Relaxed structures from a DFT study of interstitial H in amorphous SnO2

They can include metastable forms and reference structures, such as a clean host or a free molecule. Learned potentials proposed many of the starting structures, and made any amorphous part.

A periodic cell (104 O and 52 Sn atoms), relaxed in r2SCAN:
156
Lattice="12.7492 0 0 0 12.7492 0 0 0 12.7492" pbc="T T T"
O 9.856 5.991 0.03
O 1.913 7.711 0.043
Sn 4.138 4.006 0.348
O 5.831 7.646 0.351
Sn 8.864 7.794 0.391
O 6.679 1.039 0.518
Sn 1.245 1.368 0.468
Sn 10.18 2.081 0.549
O 6.055 4.688 0.474
O 0.08 6.025 0.709
O 3.242 2.265 0.79
O 8.583 3.37 0.772
Sn 11.998 9.761 0.868
O 1.441 10.233 0.862
O 11.928 0.984 1.124
O 6.452 11.368 1.22
O 0.726 3.144 1.447
Sn 1.992 6.213 1.468
O 7.847 9.218 1.48
O 3.791 9.398 1.455
O 10.272 8.462 1.647
Sn 5.821 9.411 1.562
O 3.907 5.567 1.692
O 7.934 6.434 1.65
O 9.372 0.721 1.786
O 2.059 0.375 1.946
O 10.857 3.573 1.938
Sn 9.344 4.984 1.881
Sn 5.908 6.144 1.877
O 10.609 10.908 1.867
Sn 7.355 0.179 2.263
O 5.362 2.876 2.378
Sn 3.936 1.52 2.533
O 0.058 9.117 2.617
Sn 11.092 12.637 2.625
Sn 2.164 9.556 2.69
Sn 9.214 9.756 2.9
O 5.324 0.15 3.004
O 2.187 7.474 2.982
O 5.657 7.83 2.955
Sn 12.446 3.536 3.146
O 0.692 5.245 3.161
O 8.427 3.882 3.312
O 6.012 10.241 3.442
O 8.432 11.622 3.442
O 3.043 11.335 3.51
O 10.095 5.876 3.563
O 12.7 11.672 3.626
O 5.918 5.246 3.714
Sn 1.587 0.084 3.912
O 7.522 1.362 3.938
Sn 6.628 3.281 3.926
O 0.091 1.685 4.045
O 2.994 1.456 4.23
O 10.437 0.399 4.411
O 8.261 8.789 4.433
Sn 4.868 11.536 4.442
Sn 12.427 9.627 4.509
O 10.47 9.916 4.534
O 2.857 4.787 4.611
Sn 1.523 6.266 4.706
Sn 6.261 8.67 4.735
O 1.722 9.589 4.726
O 11.184 3.503 4.751
Sn 9.46 4.629 4.953
O 12.717 7.601 4.997
Sn 8.53 0.113 5.26
O 5.207 3.236 5.338
Sn 4.56 5.467 5.287
O 3.143 7.167 5.54
O 4.635 9.741 5.497
Sn 11.485 1.622 5.642
O 6.771 11.802 5.614
O 7.663 4.002 5.706
O 5.815 7.056 5.849
O 1.529 12.698 5.918
O 4.442 12.598 6.084
O 9.485 1.797 6.196
Sn 9.147 9.539 6.222
Sn 2.967 9.01 6.348
O 10.326 7.856 6.455
O 0.439 5.641 6.584
O 12.403 9.814 6.561
O 9.299 11.493 6.624
O 7.124 9.149 6.662
O 9.989 4.964 6.935
O 11.873 12.729 6.934
O 6.977 1.458 7.025
O 2.923 2.72 6.981
Sn 12.488 7.66 6.984
Sn 3.012 0.786 7.09
Sn 6.215 3.319 7.085
O 4.844 5.004 7.245
O 11.639 2.732 7.329
Sn 0.764 11.397 7.349
O 2.573 10.652 7.402
Sn 6.091 12.498 7.385
O 1.6 8.063 7.586
Sn 6.1 7.795 7.793
Sn 9.573 2.968 7.865
O 7.619 6.468 7.887
Sn 12.237 4.575 8.018
O 4.16 8.216 7.981
Sn 9.612 6.905 8.073
O 7.775 3.723 8.41
O 9.206 8.972 8.444
O 1.621 0.315 8.489
O 4.556 0.44 8.513
Sn 3.288 3.953 8.472
O 11.603 6.599 8.469
Sn 10.959 12.458 8.674
O 7.287 11.795 8.823
O 9.548 1.184 8.856
O 5.205 3.194 8.884
O 0.968 3.592 8.904
O 12.427 10.985 9.033
O 10.648 3.982 9.296
Sn 2.724 7.53 9.269
O 2.914 5.596 9.399
O 6.392 9.118 9.415
Sn 7.355 5.288 9.601
Sn 8.158 10.063 9.781
Sn 1.069 1.749 9.864
O 2.975 2.44 9.915
O 9.175 6.254 9.94
O 9.709 11.475 9.881
O 5.896 6.537 9.951
O 0.952 7.761 10.032
O 12.132 0.614 10.062
Sn 4.783 1.618 10.184
Sn 8.384 0.308 10.27
O 6.798 1.47 10.516
O 2.006 10.292 10.788
O 3.818 8.163 10.885
Sn 0.451 11.505 10.889
O 12.19 5.466 10.988
O 8.107 4.205 11.083
Sn 10.166 4.872 11.078
Sn 5.838 8.215 11.172
O 7.642 11.432 11.328
O 4.416 0.082 11.405
O 7.999 8.527 11.422
O 1.573 0.293 11.527
O 5.172 3.034 11.64
O 9.041 1.493 11.742
O 0.838 2.618 11.656
Sn 0.213 7.211 11.714
O 11.1 3.423 12.104
O 11.594 8.51 12.118
O 5.16 10.028 12.115
Sn 7.15 2.783 12.239
Sn 5.939 11.995 12.197
Sn 2.928 9.455 12.303
O 11.903 11.26 12.299
Sn 0.231 4.253 12.503
O 2.288 4.848 12.619

A periodic cell (1 H, 104 O and 52 Sn atoms, charge -1), relaxed in r2SCAN:
157
Lattice="12.7492 0 0 0 12.7492 0 0 0 12.7492" pbc="T T T"
O 9.772 5.98 0.096
O 1.836 7.778 0.131
Sn 1.053 1.348 0.423
O 5.826 7.632 0.416
O 6.689 1.027 0.515
Sn 8.836 7.761 0.492
Sn 10.185 2.073 0.551
Sn 4.053 3.871 0.627
O 5.987 4.598 0.62
O 0.026 6.037 0.736
H 4.24 12.585 0.704
O 2.976 2.212 0.792
O 8.575 3.35 0.765
Sn 12.273 10.074 0.779
O 1.621 10.341 0.889
O 11.82 0.922 1.216
O 6.478 11.33 1.191
O 0.549 3.143 1.37
Sn 1.93 6.225 1.509
O 3.828 9.286 1.534
O 7.844 9.206 1.551
Sn 5.841 9.387 1.623
O 9.291 0.697 1.747
O 7.843 6.375 1.719
O 3.852 5.581 1.776
O 10.652 10.834 1.778
O 1.813 0.267 1.899
O 10.175 8.197 1.887
Sn 9.228 4.922 1.991
Sn 5.846 6.113 1.954
Sn 3.905 0.978 2.099
O 10.712 3.484 2.072
Sn 7.365 0.086 2.238
O 5.069 2.688 2.313
O 0.122 9.274 2.588
Sn 2.217 9.53 2.736
Sn 10.848 12.565 2.717
O 2.14 7.461 3.05
Sn 9.276 9.625 2.953
O 5.4 0.101 3.138
Sn 12.412 3.551 3.109
O 5.661 7.763 3.072
O 0.734 5.226 3.152
O 8.184 3.777 3.309
O 8.6 11.598 3.42
O 6.033 10.204 3.474
O 3.058 11.416 3.47
O 9.874 5.695 3.742
O 12.532 11.714 3.74
O 5.661 5.056 3.769
Sn 1.446 0.077 3.858
O 7.518 1.301 3.874
O 2.997 1.42 3.931
Sn 6.378 3.092 3.872
O 0.125 1.733 4.055
O 10.355 0.574 4.503
O 8.251 8.791 4.534
Sn 12.44 9.678 4.524
Sn 4.869 11.476 4.51
O 10.476 9.906 4.571
O 1.752 9.652 4.731
O 11.368 3.655 4.807
O 2.794 4.748 4.792
Sn 1.419 6.228 4.779
Sn 6.263 8.662 4.823
Sn 9.31 4.291 5.036
O 12.696 7.659 5.025
Sn 8.451 0.106 5.273
Sn 4.46 5.641 5.322
O 5.154 2.461 5.425
O 4.571 9.684 5.467
O 7.312 3.925 5.631
O 3.049 7.178 5.589
O 6.711 11.656 5.591
Sn 11.555 1.782 5.674
O 1.663 0.215 5.864
Sn 3.383 1.541 5.898
O 5.732 7.075 5.957
O 9.557 2.369 6.056
O 4.386 12.559 6.194
Sn 9.11 9.56 6.303
Sn 2.911 9.027 6.396
O 10.3 7.911 6.542
O 12.471 9.929 6.546
O 0.419 5.728 6.62
O 9.27 11.518 6.613
O 7.4 1.195 6.724
O 7.067 9.144 6.738
O 11.93 0.134 6.944
O 4.819 4.613 7.025
O 9.826 4.986 6.953
Sn 12.419 7.785 7.024
O 2.562 2.767 7.126
Sn 6.281 3.018 7.099
Sn 0.928 11.662 7.334
Sn 6.137 12.526 7.338
O 11.766 2.834 7.416
O 2.589 10.665 7.402
O 1.539 8.123 7.653
O 7.493 6.382 7.863
Sn 9.695 3.041 7.96
Sn 6.084 7.84 7.955
O 4.128 8.3 8.029
O 5.224 1.469 8.111
Sn 12.323 4.681 8.13
Sn 9.507 6.807 8.056
O 7.797 3.553 8.377
Sn 3.327 4.068 8.456
O 11.55 6.625 8.469
O 9.096 8.964 8.494
Sn 11.042 12.515 8.737
O 9.555 1.177 8.757
O 7.219 11.868 8.845
O 1.693 0.088 8.868
O 12.458 11.035 8.949
O 1.054 3.764 9.056
O 2.94 5.789 9.167
O 5.396 3.815 9.275
Sn 2.665 7.701 9.35
O 10.703 4.04 9.38
Sn 7.079 5.098 9.531
O 6.342 9.232 9.513
Sn 1.192 1.824 9.802
O 3.115 2.558 9.838
O 9.025 6.18 9.898
O 5.907 6.674 9.902
Sn 8.135 10.118 9.854
O 9.684 11.523 9.859
O 12.176 0.771 10.039
Sn 4.957 1.856 10.133
O 0.886 7.791 10.133
Sn 8.386 0.369 10.286
O 6.944 1.726 10.548
Sn 0.796 11.664 10.611
O 2.174 10.242 10.743
O 4.727 12.737 10.749
O 12.084 5.589 11.023
O 3.824 8.081 10.997
O 7.961 4.27 11.13
Sn 10.037 4.921 11.12
Sn 5.857 8.228 11.236
O 7.575 11.512 11.338
O 1.757 0.409 11.541
O 7.981 8.554 11.513
O 0.752 2.642 11.592
O 9.244 1.43 11.696
Sn 0.101 7.305 11.822
O 5.058 2.874 11.89
O 12.268 11.439 12.115
O 11.041 3.534 12.188
O 5.101 10.039 12.166
Sn 5.8 12.046 12.213
O 11.559 8.659 12.329
Sn 2.988 9.438 12.345
Sn 7.054 2.876 12.351
Sn 0.206 4.306 12.431
O 2.259 4.837 12.714

A periodic cell (1 H, 104 O and 52 Sn atoms, charge -1), relaxed in HSE06:
157
Lattice="12.7492 0 0 0 12.7492 0 0 0 12.7492" pbc="T T T"
O 9.73 5.962 0.103
O 1.879 7.746 0.132
Sn 1.05 1.357 0.446
O 5.784 7.633 0.432
O 6.724 1.022 0.497
Sn 10.186 2.055 0.54
Sn 8.763 7.733 0.505
Sn 4.021 3.864 0.647
O 5.951 4.595 0.629
O 8.574 3.321 0.729
O 0.046 6.037 0.747
H 4.241 12.611 0.706
O 2.951 2.221 0.848
Sn 12.282 10.091 0.785
O 1.618 10.304 0.894
O 11.825 0.934 1.236
O 6.485 11.325 1.18
O 0.526 3.147 1.379
Sn 1.931 6.215 1.524
O 3.818 9.308 1.543
O 7.806 9.181 1.586
Sn 5.82 9.385 1.635
O 7.806 6.336 1.71
O 9.301 0.698 1.762
O 3.841 5.561 1.794
O 10.14 8.22 1.827
O 10.668 10.846 1.798
O 1.799 0.268 1.917
O 10.708 3.49 2.049
Sn 9.212 4.9 1.969
Sn 5.817 6.115 1.969
Sn 3.897 0.967 2.108
Sn 7.363 0.085 2.215
O 5.077 2.669 2.303
O 0.119 9.305 2.603
Sn 2.204 9.524 2.739
Sn 10.862 12.577 2.721
Sn 9.273 9.619 2.938
O 2.124 7.457 3.045
O 5.38 0.074 3.13
Sn 12.394 3.556 3.109
O 5.649 7.756 3.084
O 0.755 5.201 3.181
O 8.177 3.751 3.276
O 8.57 11.579 3.397
O 5.979 10.192 3.477
O 3.026 11.417 3.5
O 9.837 5.681 3.711
O 7.498 1.278 3.848
Sn 6.378 3.085 3.842
O 5.643 5.044 3.771
O 12.522 11.728 3.768
Sn 1.431 0.087 3.873
O 2.984 1.422 3.931
O 0.102 1.742 4.072
O 10.33 0.568 4.504
O 8.226 8.806 4.519
Sn 12.441 9.674 4.537
O 10.476 9.853 4.55
Sn 4.838 11.475 4.516
O 1.75 9.629 4.726
O 11.338 3.652 4.779
O 2.815 4.756 4.838
Sn 1.436 6.222 4.795
Sn 6.242 8.667 4.825
Sn 9.304 4.291 5.013
O 12.711 7.651 5.036
Sn 8.422 0.042 5.214
O 5.17 2.445 5.396
Sn 4.48 5.632 5.351
O 4.56 9.691 5.484
O 7.324 3.924 5.582
O 3.057 7.182 5.586
O 6.667 11.652 5.579
Sn 11.517 1.792 5.671
O 1.663 0.229 5.872
Sn 3.385 1.556 5.879
O 5.728 7.076 5.963
O 9.553 2.413 6.059
O 4.386 12.589 6.204
Sn 9.099 9.528 6.277
Sn 2.9 9.025 6.397
O 9.223 11.473 6.537
O 0.424 5.72 6.619
O 10.3 7.912 6.564
O 12.478 9.918 6.55
O 7.424 1.176 6.663
O 7.061 9.128 6.726
O 9.777 5.003 6.931
O 11.918 0.164 6.965
Sn 6.336 2.992 7.03
O 4.895 4.57 7.033
Sn 12.431 7.775 7.023
O 2.634 2.779 7.132
Sn 6.142 12.552 7.309
O 11.752 2.874 7.387
O 2.561 10.669 7.377
Sn 0.924 11.687 7.352
O 1.543 8.121 7.66
Sn 9.694 3.086 7.95
O 7.492 6.4 7.882
Sn 9.51 6.791 8.05
Sn 6.09 7.851 7.962
O 4.135 8.3 8.025
O 5.314 1.513 8.126
Sn 12.362 4.671 8.139
O 7.775 3.564 8.358
O 11.558 6.606 8.442
Sn 3.414 4.039 8.47
O 9.071 8.977 8.477
O 9.562 1.226 8.76
O 7.2 11.899 8.819
Sn 11.072 12.592 8.779
O 1.685 0.094 8.893
O 2.934 5.774 9.049
O 12.459 11.089 8.966
O 1.058 3.731 9.065
Sn 2.695 7.666 9.334
O 5.378 3.855 9.379
O 10.705 4.071 9.366
Sn 7.069 5.106 9.529
O 6.35 9.234 9.516
Sn 1.226 1.83 9.843
O 3.152 2.528 9.825
Sn 8.108 10.181 9.758
O 9.669 11.558 9.788
O 9.034 6.167 9.884
O 5.915 6.692 9.899
O 12.205 0.818 10.062
Sn 5.006 1.874 10.146
O 0.943 7.73 10.149
Sn 8.413 0.395 10.299
O 6.991 1.755 10.607
Sn 0.807 11.678 10.631
O 4.779 0.013 10.756
O 2.163 10.256 10.784
O 3.838 8.099 10.975
O 7.942 4.285 11.13
Sn 10.035 4.929 11.122
O 12.076 5.601 11.063
Sn 5.868 8.233 11.246
O 7.582 11.511 11.29
O 7.942 8.506 11.548
O 1.75 0.427 11.562
O 0.778 2.66 11.623
O 9.431 1.286 11.675
Sn 0.144 7.3 11.836
O 5.024 2.842 11.932
O 12.29 11.459 12.133
O 11.03 3.536 12.182
O 5.097 10.042 12.171
Sn 5.83 12.035 12.204
O 11.646 8.677 12.325
Sn 2.993 9.422 12.348
Sn 6.993 2.933 12.389
Sn 0.185 4.306 12.451
O 2.253 4.827 12.741

A periodic cell (1 H, 104 O and 52 Sn atoms, charge +1), relaxed in r2SCAN:
157
Lattice="12.7492 0 0 0 12.7492 0 0 0 12.7492" pbc="T T T"
O 9.841 6.014 0.063
O 1.895 7.762 0.053
Sn 4.12 4.034 0.342
O 5.801 7.675 0.379
Sn 8.846 7.813 0.43
O 6.665 1.067 0.541
Sn 1.226 1.378 0.453
O 6.028 4.718 0.482
Sn 10.172 2.118 0.575
O 0.08 6.046 0.715
O 3.23 2.286 0.764
O 8.566 3.399 0.791
Sn 11.992 9.79 0.872
O 1.432 10.284 0.888
O 11.92 1.01 1.139
O 6.425 11.389 1.249
O 0.715 3.161 1.429
Sn 1.985 6.256 1.47
O 7.831 9.237 1.519
O 3.778 9.432 1.468
Sn 5.805 9.432 1.593
O 3.88 5.571 1.73
O 7.902 6.451 1.675
O 10.262 8.487 1.671
O 9.369 0.745 1.797
O 2.056 0.408 1.95
Sn 9.319 5.006 1.908
Sn 5.877 6.165 1.905
O 10.614 10.922 1.898
O 10.838 3.599 1.967
Sn 7.36 0.204 2.279
O 5.338 2.907 2.384
Sn 3.923 1.535 2.506
O 0.059 9.127 2.62
Sn 11.087 12.659 2.637
Sn 2.162 9.585 2.704
Sn 9.207 9.785 2.929
O 5.327 0.188 3.019
O 2.189 7.495 3.005
O 5.646 7.853 2.998
Sn 12.45 3.568 3.139
O 0.762 5.24 3.173
O 8.387 3.916 3.338
O 6.037 10.263 3.474
O 3.046 11.374 3.534
O 8.452 11.662 3.46
O 10.067 5.901 3.588
O 12.704 11.704 3.632
O 5.858 5.266 3.757
Sn 1.586 0.131 3.927
Sn 6.588 3.295 3.944
O 7.516 1.392 3.955
O 0.106 1.733 4.06
O 2.985 1.525 4.213
O 10.448 0.452 4.426
Sn 4.879 11.559 4.428
O 8.275 8.822 4.483
Sn 12.416 9.646 4.497
O 10.461 9.978 4.569
Sn 1.519 6.287 4.735
O 1.72 9.623 4.747
O 11.201 3.562 4.761
Sn 6.28 8.694 4.773
O 2.805 4.75 4.882
Sn 9.441 4.645 4.976
O 12.719 7.624 5.012
Sn 8.564 0.186 5.282
Sn 4.547 5.545 5.334
O 5.181 3.193 5.371
O 3.15 7.219 5.534
O 4.654 9.791 5.532
Sn 11.502 1.691 5.649
O 7.625 4.034 5.721
O 6.903 11.787 5.656
O 5.817 7.094 5.912
O 1.529 12.69 5.926
H 3.188 2.642 6.026
O 4.574 12.651 6.066
O 9.498 1.866 6.202
Sn 9.164 9.59 6.276
Sn 2.981 9.07 6.356
O 10.34 7.903 6.487
O 12.381 9.832 6.542
O 0.461 5.697 6.629
O 7.134 9.201 6.7
O 9.41 11.554 6.759
O 11.881 0.052 6.916
O 7.036 1.459 7.047
O 2.985 2.412 6.963
O 9.967 4.992 6.959
Sn 12.495 7.695 7.004
Sn 6.231 3.303 7.092
Sn 3.064 0.33 7.255
O 11.63 2.785 7.347
O 4.787 4.95 7.258
Sn 0.665 11.405 7.328
O 2.592 10.815 7.368
Sn 6.205 12.479 7.411
O 1.602 8.196 7.602
Sn 6.115 7.862 7.849
Sn 9.569 2.992 7.91
O 7.621 6.512 7.912
Sn 12.238 4.614 8.038
O 4.156 8.263 7.99
Sn 9.616 6.935 8.091
O 7.752 3.753 8.442
Sn 3.256 3.901 8.437
O 11.604 6.625 8.484
O 9.202 8.993 8.486
Sn 10.807 12.382 8.542
O 1.565 0.22 8.559
O 4.626 0.256 8.595
O 5.144 3.085 8.819
O 1.025 3.557 8.786
O 9.499 1.185 8.853
O 7.354 11.79 8.869
O 12.316 10.939 8.974
O 10.66 4.003 9.327
O 2.907 5.575 9.342
Sn 2.732 7.519 9.266
O 6.385 9.168 9.461
Sn 7.369 5.342 9.625
O 2.944 2.336 9.794
Sn 0.999 1.724 9.851
Sn 8.175 10.067 9.862
O 12.059 0.574 9.966
O 9.188 6.283 9.963
O 5.888 6.584 9.95
O 0.948 7.693 10.002
O 9.718 11.479 9.96
Sn 4.769 1.595 10.203
Sn 8.399 0.32 10.331
O 6.78 1.456 10.549
O 1.886 10.286 10.79
Sn 0.329 11.524 10.833
O 3.788 8.196 10.887
O 12.187 5.484 10.993
O 8.097 4.239 11.104
Sn 10.164 4.897 11.112
Sn 5.801 8.25 11.202
O 7.63 11.456 11.386
O 4.37 0.118 11.48
O 1.478 0.298 11.507
O 7.979 8.544 11.46
O 0.865 2.658 11.62
O 5.152 3.076 11.607
Sn 0.211 7.238 11.715
O 9.031 1.548 11.762
O 11.108 3.444 12.126
O 11.594 8.534 12.123
O 5.117 10.065 12.119
Sn 5.918 12.023 12.225
Sn 7.132 2.81 12.251
Sn 2.89 9.519 12.299
O 11.854 11.284 12.309
Sn 0.243 4.278 12.497
O 2.292 4.896 12.606

A periodic cell (1 H, 104 O and 52 Sn atoms, charge +1), relaxed in HSE06:
157
Lattice="12.7492 0 0 0 12.7492 0 0 0 12.7492" pbc="T T T"
O 9.817 5.996 0.046
O 1.966 7.701 0.035
Sn 4.156 3.991 0.426
O 5.805 7.675 0.393
Sn 8.823 7.79 0.423
O 6.685 1.036 0.508
Sn 1.226 1.397 0.495
O 6.028 4.719 0.526
Sn 10.169 2.101 0.552
O 0.12 6.048 0.727
O 3.218 2.264 0.81
O 8.566 3.372 0.767
Sn 12.015 9.776 0.875
O 1.467 10.213 0.874
O 11.914 1.008 1.135
O 6.443 11.366 1.23
O 0.677 3.155 1.465
Sn 2.019 6.235 1.474
O 7.831 9.214 1.522
O 3.797 9.414 1.496
O 10.256 8.495 1.612
Sn 5.817 9.416 1.603
O 7.9 6.436 1.665
O 9.374 0.724 1.768
O 3.897 5.568 1.765
Sn 9.294 4.976 1.887
Sn 5.883 6.159 1.927
O 10.631 10.913 1.878
O 2.014 0.41 1.987
O 10.816 3.583 1.958
Sn 7.359 0.191 2.243
O 5.286 2.897 2.39
Sn 3.897 1.508 2.541
O 0.072 9.161 2.629
Sn 11.083 12.648 2.613
Sn 2.168 9.583 2.709
Sn 9.223 9.767 2.894
O 5.305 0.166 2.987
O 2.157 7.485 2.997
O 5.667 7.841 3.009
Sn 12.402 3.561 3.166
O 0.721 5.216 3.21
O 8.322 3.929 3.313
O 8.44 11.633 3.409
O 5.99 10.259 3.466
O 10.036 5.864 3.562
O 3.023 11.375 3.552
O 12.683 11.712 3.65
O 5.821 5.247 3.784
O 7.522 1.369 3.905
Sn 6.555 3.271 3.943
Sn 1.555 0.127 3.958
O 0.084 1.748 4.11
O 2.963 1.496 4.236
O 10.439 0.441 4.391
O 8.253 8.833 4.444
Sn 4.868 11.576 4.435
Sn 12.426 9.646 4.507
O 10.479 9.898 4.516
O 11.119 3.522 4.744
Sn 1.502 6.287 4.723
O 1.715 9.62 4.747
Sn 6.265 8.72 4.766
Sn 9.4 4.634 4.95
O 2.816 4.79 4.857
O 12.726 7.633 5.027
Sn 8.548 0.117 5.206
Sn 4.52 5.625 5.319
O 5.205 3.044 5.371
O 3.121 7.246 5.525
O 4.628 9.795 5.527
O 6.777 11.869 5.587
Sn 11.441 1.663 5.652
O 7.611 4.017 5.703
O 5.801 7.128 5.909
H 3.235 2.649 6.047
O 1.464 12.702 5.96
O 4.489 12.62 6.088
O 9.462 1.816 6.208
Sn 9.153 9.565 6.205
Sn 2.963 9.09 6.364
O 10.33 7.912 6.492
O 9.279 11.499 6.545
O 0.444 5.687 6.618
O 12.383 9.83 6.564
O 7.127 9.214 6.668
O 9.931 4.995 6.925
O 11.8 0.028 6.998
O 2.981 2.433 6.971
Sn 12.506 7.683 7.005
O 7.025 1.482 7.139
Sn 6.218 3.302 7.074
O 4.778 4.916 7.181
Sn 3.018 0.356 7.271
O 11.604 2.791 7.316
Sn 0.624 11.412 7.35
O 2.537 10.822 7.382
Sn 6.162 12.52 7.378
O 1.606 8.184 7.606
Sn 6.125 7.903 7.829
Sn 9.546 3.019 7.866
O 7.614 6.555 7.928
Sn 12.237 4.598 8.02
O 4.164 8.27 7.983
Sn 9.612 6.949 8.084
O 7.748 3.798 8.406
Sn 3.279 3.916 8.421
O 11.598 6.619 8.456
O 9.187 9.003 8.475
O 1.54 0.281 8.58
O 4.604 0.312 8.579
O 5.151 3.139 8.827
O 1.023 3.565 8.786
O 7.33 11.803 8.812
Sn 10.973 12.578 8.785
O 9.538 1.258 8.895
O 12.401 11.057 9.093
O 10.661 4.027 9.292
O 2.921 5.595 9.274
Sn 2.76 7.529 9.266
O 6.398 9.153 9.461
Sn 7.391 5.349 9.622
O 2.978 2.392 9.815
Sn 8.165 10.101 9.797
Sn 1.065 1.782 9.899
O 9.206 6.274 9.944
O 9.701 11.54 9.907
O 5.92 6.558 9.998
O 0.994 7.698 10.025
O 12.124 0.717 10.135
Sn 4.793 1.629 10.195
Sn 8.36 0.337 10.27
O 6.798 1.512 10.495
O 2.022 10.294 10.825
O 3.836 8.172 10.878
Sn 0.493 11.512 10.928
O 12.202 5.481 11.031
O 8.12 4.227 11.081
Sn 10.181 4.893 11.096
Sn 5.842 8.226 11.209
O 7.606 11.46 11.313
O 4.432 0.118 11.427
O 7.979 8.539 11.466
O 1.554 0.33 11.558
O 9.021 1.512 11.749
O 0.891 2.675 11.669
O 5.175 3.044 11.666
Sn 0.262 7.218 11.724
O 11.108 3.443 12.125
O 11.685 8.537 12.127
O 5.125 10.039 12.13
Sn 7.165 2.776 12.216
Sn 5.921 11.988 12.217
Sn 2.955 9.452 12.325
O 11.944 11.277 12.322
Sn 0.236 4.274 12.542
O 2.315 4.842 12.679

A periodic cell (1 H, 104 O and 52 Sn atoms, charge +1), relaxed in r2SCAN:
157
Lattice="12.7492 0 0 0 12.7492 0 0 0 12.7492" pbc="T T T"
O 9.773 5.937 0.125
O 1.825 7.802 0.126
Sn 4.032 4.052 0.194
O 5.828 7.566 0.436
O 6.567 1.037 0.511
Sn 1.128 1.37 0.451
O 5.972 4.55 0.545
Sn 8.856 7.716 0.531
Sn 10.167 2.086 0.571
O 3.25 2.293 0.724
O 0.047 6.02 0.698
O 8.541 3.344 0.822
Sn 12.247 10.052 0.795
O 1.598 10.381 0.919
O 11.857 0.956 1.228
O 6.497 11.342 1.247
O 0.67 3.168 1.369
Sn 1.928 6.225 1.471
O 3.811 9.321 1.544
O 3.846 5.558 1.633
O 7.821 9.158 1.565
Sn 5.824 9.338 1.617
O 9.284 0.721 1.777
O 7.844 6.323 1.76
O 10.641 10.863 1.79
Sn 5.848 6.045 1.931
O 10.186 8.23 1.898
O 2.036 0.505 2.005
O 10.764 3.492 2.047
Sn 9.232 4.883 2.065
Sn 7.321 0.155 2.263
Sn 3.925 1.44 2.401
O 5.33 2.784 2.546
O 0.093 9.274 2.609
Sn 2.181 9.546 2.749
Sn 10.892 12.59 2.713
Sn 9.264 9.658 2.945
O 5.259 0.074 2.997
O 2.111 7.476 2.993
Sn 12.448 3.531 3.105
O 0.626 5.275 3.107
O 5.585 7.696 3.118
O 6.009 10.176 3.45
O 8.555 11.605 3.413
O 8.306 3.682 3.454
O 3.01 11.404 3.528
O 12.59 11.738 3.707
O 5.784 5.103 3.799
O 9.905 5.694 3.787
Sn 1.508 0.087 3.925
O 7.43 1.229 3.99
O 0.154 1.708 4.061
Sn 6.482 3.139 4.111
O 3.005 1.522 4.187
O 2.826 4.909 4.443
O 10.371 0.546 4.513
O 8.26 8.795 4.527
Sn 12.43 9.709 4.543
Sn 4.85 11.461 4.458
O 10.469 9.956 4.578
Sn 1.362 6.297 4.687
O 11.412 3.614 4.819
Sn 6.284 8.678 4.833
O 1.729 9.657 4.759
O 12.656 7.684 5.027
Sn 9.411 4.289 5.111
Sn 4.425 5.908 5.055
Sn 8.481 0.01 5.263
O 3.005 7.304 5.444
O 4.597 9.695 5.492
O 6.727 11.582 5.551
Sn 11.587 1.74 5.689
O 5.149 2.538 5.692
O 7.364 3.908 5.821
O 1.699 0.163 5.94
O 5.755 7.075 5.971
O 9.607 2.342 6.121
Sn 3.435 1.44 6.156
H 3.168 4.445 6.212
O 4.446 12.475 6.2
Sn 9.141 9.523 6.295
Sn 2.933 9.044 6.424
O 10.33 7.89 6.528
O 0.478 5.717 6.581
O 12.493 9.921 6.586
O 9.261 11.476 6.654
O 7.443 1.05 6.813
O 3.836 4.904 6.773
O 7.1 9.134 6.762
O 11.955 0.086 6.959
O 9.947 4.958 7.013
Sn 12.468 7.801 7.036
O 2.524 2.693 7.28
Sn 6.441 2.801 7.262
O 11.873 2.787 7.437
Sn 0.965 11.626 7.39
Sn 6.186 12.33 7.351
O 2.63 10.639 7.494
O 1.606 8.046 7.656
O 7.548 6.362 7.831
Sn 9.815 2.985 8.021
Sn 6.126 7.82 7.974
O 4.159 8.216 8.03
Sn 12.332 4.696 8.076
Sn 9.564 6.811 8.066
O 5.199 1.233 8.208
O 7.939 3.434 8.501
O 11.607 6.636 8.469
O 9.158 8.908 8.513
Sn 3.242 4.099 8.584
O 5.455 3.926 8.713
Sn 11.084 12.449 8.746
O 9.62 1.123 8.797
O 1.734 0.104 8.911
O 7.216 11.754 8.923
O 12.516 11.011 9
O 1.076 3.839 9.092
O 10.799 4.02 9.408
Sn 2.717 7.631 9.384
Sn 7.152 5.077 9.467
O 6.394 9.18 9.544
O 3.122 5.731 9.583
Sn 1.158 1.847 9.764
O 3.127 2.533 9.915
O 9.053 6.146 9.884
O 5.959 6.617 9.909
Sn 8.216 10.017 9.9
O 9.727 11.473 9.861
O 12.19 0.757 10.056
O 0.92 7.802 10.119
Sn 4.847 1.581 10.188
Sn 8.428 0.318 10.263
O 6.852 1.53 10.508
Sn 0.807 11.671 10.682
O 2.201 10.272 10.78
O 12.063 5.597 11.023
O 3.862 8.122 11.018
O 7.98 4.231 11.1
Sn 10.049 4.914 11.129
O 4.557 12.627 11.113
Sn 5.89 8.163 11.256
O 7.731 11.449 11.382
O 5.163 3.077 11.527
O 8.017 8.5 11.536
O 1.795 0.385 11.623
O 0.81 2.634 11.592
O 9.058 1.493 11.751
Sn 0.109 7.311 11.795
O 12.234 11.43 12.137
O 11.046 3.476 12.152
O 5.213 9.983 12.233
Sn 5.99 11.931 12.204
Sn 7.112 2.809 12.277
O 11.553 8.641 12.327
Sn 0.188 4.295 12.392
Sn 2.986 9.447 12.369
O 2.231 4.91 12.531
